At the SCAN level, monoclinic ZnCd₂MgO₄ (Pm, monoclinic) (remark: doubtful: it includes the strain energy of another functional's geometry) shows an energy of formation of -1.74 eV/atom.
According to AM05, Mg2ZrGeO6 (R3) has a mean electron mass of 0.70 m_e.
At the LDA (VWN) level, NbWO4 (Cmmm) (at 6 GPa) shows a density of states within about 0.2 eV of the Fermi level of 0.472 states/eV per atom.
At the HSE06@PBE level, rhombohedral BiLiO₂ (R3̄m, rhombohedral) shows a calculated band gap of 2.15 eV.
At the LDA level, tetragonal ZrPbO₂Se (P4/mmm, tetragonal) shows a mean electron mass of 0.11 m_e.
According to PBE+D3(BJ), orthorhombic SnO (Pmn2₁, orthorhombic) (+1% [001] uniaxial strain) (remark: doubtful) has a lattice constant c of 3.951 Å.
At the PBE level, tetragonal AlCo₂Ta (P4/mmm, tetragonal) (remark: without LO-TO splitting) shows a top optical phonon of 334 cm-1.
At the SCAN level, wurtzite LiCl ((0001) in-plane biaxial strain of -1.6%) shows an energy relative to the unstrained cell of 1.870 meV/atom and a mean in-plane stress, positive in tension of -0.731 GPa.
At the rev-vdW-DF2 level, Ge2SbAsTe5 (P3m1) (-1% biaxial strain in the (0001) plane) shows a calculated band gap of 0.15 eV.
At the r2SCAN level, a sheet of Ga₆TeSe₂S₃ (uniaxial Δa/a0 = -0.8%, with a the shortest lattice vector) shows a hole mass (harmonic mean over directions) of 0.311 m_e, an energy relative to the unstrained cell of 0.504 meV/atom and a uniaxial stress, positive in tension of -0.604 N/m.
According to LDA, tetragonal In₂TlP₃ (I4̄m2, tetragonal) has an energy of formation of -0.09 eV/atom.
At the SCAN level, ferroelectric orthorhombic ZrO₂ (remark: doubtful: it includes the strain energy of another functional's geometry) shows an energy of formation of -3.83 eV/atom. In experiments on ZrO2 (phase not stated), the formation enthalpy is -1096.7 kJ/mol.